Simulation summary

According to r²SCAN, an O atom (bonded to 2 Ga and 1 Zn; 3.05 Å from the defect) at interstitial H (charge -1; as a hydroxyl; nearest metals Zn at 2.5 Å, Zn at 2.5 Å, In at 2.6 Å, Ga at 2.7 Å and Ga at 2.9 Å) in amorphous InGaZnO4 with a low mass density of 5.53 g cm⁻³ (remark: such values missed their lab check; a learned potential made the glass; metals trap two of the electrons, and in HSE06 such forms are almost never as stable as charge +1) has a quadrupole coupling C_Q of ¹⁷O of 5.86 MHz and a field-gradient asymmetry η of 0.68.